Relaxed structures from a DFT study of S on Sb's site at the Sb core of the 30° Shockley partial in GaSb (F-43m)

They can include metastable forms and reference structures, such as a clean host or a free molecule. Learned potentials proposed many of the starting structures, and made any amorphous part.

The defect in the dipole's cell (Ga288SSb287, charge -1), relaxed in r2SCAN:
576
Lattice="23.1983 -21.2788 1.0439 21.9976 21.2788 -0.9209 0 0 17.3492" pbc="T T T"
Sb 13.521 10.178 -0.39
Ga 31.113 11.13 -0.308
Sb 18.588 6.613 -0.199
Sb 26.142 6.642 -0.164
Ga 21.1 7.498 -0.163
Ga 28.638 7.538 -0.221
Sb 21.084 10.158 -0.176
Sb 28.62 10.2 -0.224
Ga 23.592 11.046 -0.169
Ga 16.045 11.053 -0.25
Sb 16.074 13.718 -0.219
Ga 26.108 14.598 -0.16
Ga 18.634 3.949 -0.128
Ga 26.205 3.985 -0.108
Sb 23.605 13.704 -0.13
Ga 18.597 14.596 -0.142
Sb 18.665 17.253 -0.052
Sb 26.153 17.253 -0.081
Ga 23.834 0.438 0.045
Ga 21.189 18.152 -0.023
Sb 13.761 -0.504 0.137
Ga 16.275 0.387 0.071
Ga 13.865 -3.165 0.297
Ga 29.062 -3.096 0.262
Sb 31.694 -7.505 0.431
Sb 34.229 -3.877 0.432
Ga 34.213 -6.564 0.533
Ga 11.578 -6.539 0.505
S 11.558 -4.051 0.505
Sb 9.095 -7.491 0.648
Ga 6.656 -3.136 0.777
Ga 36.776 -3.036 0.93
Sb 6.829 -0.475 0.927
Ga 4.359 0.453 1.025
Sb 44.578 -0.46 1.19
Ga 42.109 0.448 1.253
Sb 4.595 3.11 1.305
Sb 36.933 -0.39 1.409
Ga 7.146 3.977 1.378
Sb 7.191 6.642 1.477
Ga 37.316 4.059 1.623
Sb 37.355 6.699 1.658
Ga 9.725 7.495 1.684
Sb 12.32 3.026 1.827
Sb 34.83 3.224 1.825
Ga 32.361 7.576 1.796
Sb 32.341 10.219 1.83
Ga 12.259 11.095 1.751
Sb 14.8 6.615 1.862
Sb 29.888 6.645 1.936
Sb 17.31 10.168 1.932
Ga 14.834 3.946 1.951
Ga 29.946 3.987 2.002
Sb 22.371 6.622 2.012
Ga 17.317 7.505 1.954
Ga 24.873 7.506 2.005
Sb 24.846 10.159 1.995
Ga 27.344 11.044 1.955
Ga 19.826 11.05 1.989
Sb 19.846 13.711 2.029
Sb 27.336 13.693 1.996
Ga 22.359 14.599 2.048
Sb 32.518 -0.435 2.128
Sb 19.93 3.085 2.06
Sb 27.462 3.092 2.063
Ga 22.433 3.967 2.072
Sb 22.419 17.257 2.138
Ga 24.93 18.161 2.114
Sb 17.584 -0.45 2.249
Sb 25.13 -0.453 2.206
Ga 20.075 0.434 2.212
Ga 27.621 0.437 2.164
Ga 12.489 0.397 2.285
Sb 20.264 -18.166 2.384
Ga 22.771 -17.269 2.351
Sb 22.837 -14.612 2.431
Ga 25.35 -13.727 2.443
Ga 22.831 -6.641 2.436
Sb 22.762 -3.987 2.364
Ga 17.686 -3.098 2.352
Ga 25.267 -3.106 2.37
Ga 17.851 -13.706 2.493
Sb 17.856 -11.057 2.518
Sb 25.372 -11.068 2.472
Ga 20.355 -10.176 2.471
Ga 27.89 -10.192 2.519
Sb 20.33 -7.523 2.451
Sb 27.88 -7.531 2.491
Ga 15.318 -6.656 2.527
Sb 15.184 -4.011 2.456
Sb 30.352 -3.98 2.474
Ga 32.862 -3.053 2.528
Ga 12.829 -10.163 2.616
Sb 12.815 -7.497 2.648
Ga 30.395 -6.641 2.573
Sb 32.945 -11.101 2.682
Sb 35.479 -7.502 2.738
Ga 10.341 -3.163 2.707
Ga 34.807 0.71 2.658
Ga 7.828 -6.705 2.855
Sb 7.867 -4.075 2.898
Ga 38.012 -6.653 2.982
Sb 38.068 -3.991 3.072
Ga 8.084 0.425 3.103
Ga 40.619 -3.127 3.17
Sb 3.091 -0.448 3.187
Ga 0.607 0.451 3.265
Sb 40.881 -0.472 3.406
Sb 10.411 -0.666 3.455
Ga 38.417 0.394 3.508
Sb 8.399 3.062 3.557
Sb 38.539 3.086 3.732
Ga 36.103 7.592 3.83
Ga 10.968 3.874 3.919
Sb 10.988 6.568 3.892
Sb 13.517 10.174 3.948
Ga 33.625 4.18 3.984
Sb 33.588 6.789 3.978
Ga 13.508 7.492 4.003
Ga 31.089 11.053 4.032
Sb 18.598 6.629 4.138
Ga 28.631 7.516 4.113
Sb 28.596 10.165 4.113
Ga 16.039 11.057 4.089
Sb 16.064 13.726 4.122
Sb 16.152 3.072 4.155
Sb 31.208 3.097 4.154
Ga 18.655 3.973 4.21
Ga 26.197 3.968 4.226
Sb 26.137 6.623 4.17
Ga 21.109 7.509 4.174
Sb 21.09 10.166 4.159
Ga 23.597 11.053 4.168
Sb 23.608 13.71 4.206
Ga 18.589 14.598 4.202
Ga 26.111 14.603 4.181
Ga 31.276 0.414 4.306
Sb 23.706 3.084 4.251
Sb 18.648 17.257 4.299
Sb 26.176 17.26 4.251
Ga 21.171 18.155 4.321
Sb 21.374 -0.45 4.377
Sb 28.807 -0.454 4.386
Ga 16.348 0.424 4.43
Ga 23.864 0.431 4.361
Sb 24.007 -18.163 4.511
Ga 26.534 -17.271 4.523
Sb 18.974 -3.988 4.527
Ga 21.475 -3.103 4.508
Sb 13.87 -0.461 4.482
Ga 19.023 -17.272 4.571
Sb 19.086 -14.614 4.642
Sb 26.602 -14.611 4.612
Ga 21.587 -13.726 4.607
Sb 21.603 -11.069 4.636
Ga 24.11 -10.185 4.636
Sb 24.091 -7.529 4.614
Ga 26.601 -6.652 4.643
Ga 19.071 -6.638 4.615
Sb 26.541 -3.997 4.561
Ga 29.048 -3.099 4.604
Ga 29.129 -13.734 4.681
Sb 29.16 -11.067 4.704
Ga 16.603 -10.177 4.693
Sb 16.58 -7.531 4.683
Ga 14.002 -3.108 4.66
Sb 14.103 -11.045 4.766
Ga 31.685 -10.182 4.824
Sb 31.699 -7.503 4.768
Sb 34.246 -3.88 4.767
Ga 11.588 -6.729 4.885
Ga 34.22 -6.566 4.867
Sb 11.57 -4.105 4.858
Sb 9.086 -7.585 4.992
Ga 6.683 -3.099 5.118
Ga 36.817 -3.079 5.247
Ga 34.892 0.706 5.171
Sb 6.788 -0.434 5.266
Ga 4.322 0.456 5.387
Sb 44.528 -0.454 5.543
Ga 42.045 0.447 5.629
Sb 4.579 3.112 5.647
Sb 37.172 -0.459 5.692
Ga 7.13 3.98 5.714
Sb 7.186 6.644 5.817
Ga 37.34 4.07 5.909
Sb 37.36 6.708 5.974
Ga 9.722 7.494 6.022
Sb 34.871 3.204 6.073
Ga 12.256 11.096 6.088
Sb 12.313 3.004 6.167
Sb 14.797 6.606 6.199
Ga 32.352 7.575 6.186
Sb 32.342 10.208 6.192
Ga 14.834 3.934 6.282
Ga 29.935 3.984 6.303
Sb 22.377 6.625 6.348
Sb 29.879 6.638 6.277
Ga 17.316 7.501 6.29
Ga 24.877 7.505 6.338
Sb 17.309 10.164 6.266
Sb 24.843 10.157 6.332
Ga 19.826 11.045 6.325
Ga 27.341 11.037 6.294
Sb 27.333 13.685 6.334
Sb 32.741 -0.376 6.41
Sb 19.948 3.09 6.395
Sb 27.452 3.087 6.403
Ga 22.445 3.972 6.41
Sb 19.847 13.703 6.363
Ga 22.358 14.595 6.384
Ga 24.931 18.156 6.445
Ga 20.143 0.442 6.542
Ga 27.571 0.433 6.542
Sb 22.421 17.251 6.466
Sb 17.675 -0.458 6.568
Sb 25.095 -0.459 6.564
Sb 20.249 -18.165 6.726
Ga 22.76 -17.268 6.693
Sb 22.75 -3.989 6.693
Ga 17.759 -3.109 6.715
Ga 25.255 -3.111 6.704
Ga 12.578 0.379 6.678
Sb 22.83 -14.61 6.77
Ga 17.856 -13.705 6.823
Ga 25.344 -13.722 6.781
Sb 25.371 -11.062 6.81
Ga 20.353 -10.174 6.806
Sb 20.327 -7.522 6.787
Sb 27.887 -7.519 6.828
Ga 22.827 -6.642 6.773
Sb 15.282 -4.015 6.797
Sb 30.372 -3.957 6.806
Ga 32.888 -3.013 6.85
Sb 17.855 -11.057 6.852
Ga 27.89 -10.182 6.86
Ga 15.33 -6.665 6.861
Ga 30.406 -6.623 6.906
Sb 32.943 -11.102 7.021
Ga 12.862 -10.253 6.977
Sb 12.867 -7.628 6.991
Sb 35.474 -7.501 7.08
Ga 10.33 -3.28 7.103
Ga 7.825 -6.714 7.176
Ga 38.004 -6.65 7.333
Sb 7.831 -4.077 7.263
Sb 38.049 -3.985 7.44
Ga 40.595 -3.112 7.522
Sb 3.052 -0.453 7.523
Ga 7.939 0.454 7.505
Ga 0.593 0.457 7.589
Sb 10.305 -0.687 7.71
Sb 40.761 -0.445 7.79
Ga 38.275 0.495 7.939
Sb 8.394 3.072 7.897
Sb 38.503 3.158 8.085
Sb 10.986 6.567 8.229
Ga 36.118 7.538 8.181
Ga 10.981 3.874 8.261
Ga 33.637 4.006 8.298
Sb 33.625 6.661 8.306
Ga 13.509 7.493 8.337
Sb 13.518 10.174 8.284
Ga 16.043 11.051 8.424
Ga 31.077 11.074 8.366
Sb 16.168 3.081 8.486
Sb 31.17 3.118 8.483
Ga 18.669 3.978 8.542
Sb 18.605 6.634 8.473
Sb 26.131 6.626 8.51
Ga 21.114 7.511 8.51
Ga 28.624 7.507 8.453
Sb 21.089 10.167 8.499
Sb 28.596 10.158 8.451
Ga 23.595 11.05 8.506
Sb 16.071 13.716 8.455
Sb 23.601 13.706 8.546
Ga 18.595 14.595 8.532
Ga 26.103 14.594 8.517
Ga 31.396 0.475 8.554
Sb 23.71 3.085 8.592
Ga 26.201 3.973 8.567
Sb 26.141 17.248 8.6
Sb 18.666 17.253 8.624
Sb 21.372 -0.453 8.738
Sb 28.902 -0.447 8.688
Ga 16.453 0.441 8.722
Ga 23.849 0.433 8.721
Ga 21.192 18.151 8.658
Sb 24.004 -18.16 8.848
Sb 14.008 -0.483 8.786
Ga 19.016 -17.265 8.916
Ga 26.527 -17.262 8.863
Sb 26.598 -14.605 8.95
Ga 21.58 -13.721 8.947
Sb 19.015 -3.997 8.89
Sb 26.54 -3.987 8.897
Ga 21.503 -3.105 8.861
Ga 29.054 -3.097 8.935
Sb 19.076 -14.607 8.985
Ga 29.128 -13.737 9.023
Sb 21.599 -11.063 8.975
Sb 29.158 -11.069 9.043
Ga 16.602 -10.192 9.035
Ga 24.107 -10.18 8.975
Sb 16.584 -7.543 9.023
Sb 24.092 -7.523 8.951
Ga 19.074 -6.648 8.961
Ga 26.604 -6.644 8.98
Ga 14.035 -3.142 8.968
Sb 14.116 -11.103 9.132
Sb 31.693 -7.502 9.106
Sb 34.228 -3.875 9.107
Ga 31.683 -10.182 9.161
Ga 11.614 -6.819 9.176
Ga 34.212 -6.562 9.208
Sb 11.627 -4.211 9.187
Sb 9.083 -7.574 9.322
Ga 6.632 -3.12 9.462
Ga 36.776 -3.033 9.604
Sb 6.666 -0.448 9.637
Ga 4.224 0.474 9.732
Sb 44.553 -0.459 9.866
Ga 42.09 0.449 9.927
Sb 4.57 3.118 9.987
Sb 36.937 -0.386 10.083
Ga 7.136 3.967 10.068
Sb 7.184 6.635 10.16
Ga 37.315 4.064 10.308
Sb 37.351 6.704 10.352
Ga 9.721 7.491 10.361
Ga 12.257 11.094 10.424
Sb 12.361 3.031 10.497
Sb 34.829 3.225 10.503
Sb 14.812 6.628 10.533
Ga 32.359 7.563 10.473
Sb 32.345 10.2 10.5
Ga 14.865 3.965 10.616
Sb 29.885 6.634 10.612
Ga 17.328 7.514 10.627
Sb 17.314 10.175 10.607
Ga 27.344 11.044 10.627
Sb 10.36 -0.692 10.703
Sb 19.945 3.092 10.735
Sb 27.459 3.087 10.74
Ga 22.443 3.973 10.748
Ga 29.943 3.979 10.68
Sb 22.376 6.627 10.687
Ga 24.876 7.508 10.68
Sb 24.846 10.161 10.67
Ga 19.83 11.054 10.665
Sb 19.846 13.713 10.705
Sb 27.343 13.694 10.666
Ga 22.357 14.599 10.726
Sb 32.518 -0.433 10.805
Ga 27.617 0.434 10.846
Sb 22.425 17.254 10.82
Ga 24.938 18.155 10.807
Sb 17.656 -0.455 10.924
Sb 25.126 -0.455 10.892
Ga 12.737 0.416 10.914
Ga 20.125 0.443 10.896
Ga 22.761 -17.264 11.029
Sb 22.758 -3.987 11.05
Sb 20.256 -18.165 11.06
Sb 22.83 -14.608 11.106
Ga 25.343 -13.723 11.121
Sb 25.368 -11.065 11.148
Sb 20.33 -7.522 11.134
Ga 22.83 -6.641 11.115
Sb 15.289 -4.017 11.132
Sb 30.347 -3.978 11.148
Ga 17.763 -3.108 11.054
Ga 25.263 -3.107 11.051
Ga 17.849 -13.706 11.173
Sb 17.853 -11.057 11.2
Ga 20.352 -10.175 11.151
Ga 27.886 -10.19 11.199
Sb 27.876 -7.529 11.167
Ga 15.329 -6.667 11.195
Ga 30.392 -6.639 11.248
Ga 32.859 -3.052 11.202
Ga 12.862 -10.252 11.321
Sb 12.864 -7.624 11.333
Ga 10.363 -3.275 11.334
Ga 34.809 0.71 11.334
Sb 32.943 -11.104 11.356
Sb 35.478 -7.503 11.412
Ga 7.835 -6.697 11.511
Sb 7.857 -4.057 11.586
Ga 38.011 -6.654 11.657
Sb 38.067 -3.992 11.746
Ga 8.102 0.407 11.747
Ga 40.619 -3.128 11.846
Sb 3.017 -0.455 11.886
Ga 0.553 0.455 11.953
Sb 40.881 -0.473 12.088
Ga 38.417 0.392 12.189
Sb 8.444 3.041 12.222
Sb 38.538 3.084 12.413
Ga 36.104 7.593 12.541
Ga 11.007 3.874 12.595
Sb 10.997 6.567 12.561
Sb 13.519 10.177 12.622
Ga 33.625 4.179 12.663
Sb 33.588 6.789 12.659
Ga 13.515 7.497 12.675
Ga 31.092 11.057 12.692
Sb 16.159 3.086 12.827
Sb 31.208 3.098 12.833
Sb 18.603 6.633 12.812
Sb 26.138 6.624 12.846
Ga 21.113 7.513 12.848
Ga 28.632 7.518 12.787
Sb 21.094 10.17 12.835
Sb 28.599 10.167 12.784
Ga 16.041 11.06 12.764
Ga 23.601 11.056 12.843
Sb 16.064 13.727 12.798
Ga 26.117 14.61 12.849
Sb 23.705 3.085 12.93
Ga 18.664 3.977 12.882
Ga 26.197 3.969 12.904
Sb 23.614 13.714 12.881
Ga 18.589 14.598 12.878
Sb 26.209 17.265 12.946
Ga 31.277 0.414 12.984
Sb 18.649 17.256 12.975
Ga 21.172 18.154 12.999
Sb 13.904 -0.466 13.143
Sb 28.808 -0.453 13.065
Sb 21.369 -0.449 13.082
Ga 16.366 0.438 13.053
Ga 23.86 0.433 13.053
Sb 23.999 -18.162 13.187
Ga 26.526 -17.264 13.208
Sb 18.986 -3.986 13.249
Sb 26.54 -3.995 13.241
Ga 21.485 -3.101 13.209
Ga 19.021 -17.272 13.251
Sb 19.084 -14.614 13.322
Sb 26.598 -14.607 13.29
Ga 21.586 -13.725 13.286
Sb 21.602 -11.068 13.315
Ga 24.108 -10.184 13.315
Sb 24.091 -7.528 13.293
Ga 26.601 -6.65 13.321
Ga 19.073 -6.637 13.302
Ga 14.018 -3.123 13.278
Ga 29.048 -3.099 13.282
Ga 29.129 -13.742 13.365
Sb 29.16 -11.072 13.38
Ga 16.601 -10.174 13.379
Sb 16.581 -7.528 13.363
Sb 31.698 -7.504 13.441
Sb 34.245 -3.881 13.44
Sb 14.104 -11.044 13.501
Ga 31.684 -10.184 13.498
Ga 11.593 -6.722 13.478
Ga 34.219 -6.568 13.542
Sb 11.584 -4.097 13.536
Sb 9.092 -7.58 13.649
Ga 6.726 -3.091 13.814
Ga 34.893 0.703 13.848
Ga 36.816 -3.082 13.921
Sb 6.823 -0.428 13.951
Ga 4.342 0.447 14.016
Sb 44.52 -0.457 14.243
Ga 42.04 0.445 14.318
Sb 4.59 3.102 14.314
Sb 37.172 -0.462 14.37
Ga 7.154 3.938 14.393
Sb 7.197 6.616 14.488
Ga 37.342 4.064 14.594
Sb 37.364 6.702 14.669
Ga 9.726 7.49 14.693
Sb 12.335 3.022 14.844
Sb 34.872 3.202 14.75
Ga 12.257 11.094 14.763
Sb 14.804 6.619 14.873
Ga 32.355 7.59 14.862
Sb 17.313 10.169 14.942
Sb 32.339 10.23 14.865
Sb 10.241 -0.739 14.988
Ga 14.839 3.951 14.956
Ga 29.937 3.993 14.98
Sb 22.374 6.624 15.025
Sb 29.882 6.651 14.953
Ga 17.32 7.506 14.964
Ga 24.876 7.506 15.014
Sb 24.848 10.16 15.008
Ga 19.829 11.048 15.001
Ga 27.347 11.043 14.966
Sb 19.852 13.706 15.038
Sb 27.336 13.692 15.002
Sb 32.744 -0.377 15.086
Sb 19.934 3.088 15.075
Sb 27.455 3.093 15.08
Ga 22.437 3.968 15.089
Ga 22.363 14.598 15.058
Sb 22.428 17.254 15.142
Ga 24.938 18.16 15.118
Sb 25.097 -0.456 15.247
Ga 20.083 0.437 15.231
Ga 27.574 0.438 15.222
Sb 17.589 -0.448 15.263
Ga 12.56 0.389 15.268
Sb 20.25 -18.167 15.403
Ga 22.761 -17.269 15.371
Sb 22.832 -14.612 15.447
Sb 22.759 -3.988 15.385
Ga 17.709 -3.096 15.415
Ga 25.261 -3.108 15.388
Ga 17.857 -13.703 15.504
Ga 25.345 -13.723 15.46
Sb 17.857 -11.054 15.534
Sb 25.374 -11.064 15.486
Ga 20.355 -10.175 15.487
Ga 27.892 -10.183 15.534
Sb 20.328 -7.523 15.47
Sb 27.889 -7.52 15.503
Ga 15.322 -6.648 15.532
Ga 22.829 -6.642 15.454
Sb 15.209 -4.003 15.484
Sb 30.375 -3.958 15.481
Ga 32.89 -3.014 15.525
Ga 30.408 -6.625 15.581
Sb 32.944 -11.105 15.692
Ga 12.832 -10.161 15.686
Sb 12.821 -7.496 15.68
Sb 35.473 -7.503 15.754
Ga 7.827 -6.709 15.832
Ga 10.408 -3.208 15.804
Ga 38.004 -6.651 16.008
Sb 7.91 -4.081 15.96
Sb 38.048 -3.986 16.114
Ga 40.593 -3.115 16.196
Sb 3.106 -0.452 16.19
Ga 8.197 0.398 16.176
Ga 0.635 0.452 16.267
Sb 40.762 -0.451 16.475
Ga 38.276 0.486 16.619
Sb 8.431 3.049 16.579
Sb 38.51 3.146 16.761
Ga 10.986 3.89 16.934
Sb 10.994 6.577 16.9
Ga 36.109 7.566 16.856
Ga 33.639 4.012 16.972
Sb 33.625 6.67 16.98
Ga 13.513 7.498 17.013
Ga 31.401 0.479 17.228
Sb 16.12 3.049 17.167
Sb 31.173 3.123 17.157
Sb 23.711 3.092 17.268
Sb 21.347 -0.449 17.412
Sb 28.91 -0.446 17.361
Sb 24.016 -18.163 17.519
Ga 26.542 -17.271 17.534
Ga 21.486 -3.1 17.538
Ga 19.019 -17.268 17.592
Sb 26.607 -14.612 17.623
Ga 21.585 -13.724 17.623
Sb 24.098 -7.525 17.627
Ga 19.065 -6.642 17.635
Sb 18.989 -3.99 17.569
Sb 26.551 -3.987 17.573
Sb 19.082 -14.61 17.66
Ga 29.136 -13.743 17.688
Sb 21.606 -11.067 17.65
Sb 29.162 -11.074 17.712
Ga 16.599 -10.179 17.711
Ga 24.113 -10.182 17.65
Sb 16.569 -7.528 17.698
Ga 26.609 -6.645 17.654
Sb 14.102 -11.062 17.809
Ga 31.685 -10.185 17.833
